Compound; Symmetry; Functional; Remark; Result
barium osmium gallium oxide Ba2OsGaO6; Fm-3m; DFT-PBEsol; not the ground state; net magnetic moment μ 0.29 μB per atom
O8 Si3 W1; Cmmm; PET-OMAD-S (machine-learned potential); -; volume per atom 8.8 A^3/atom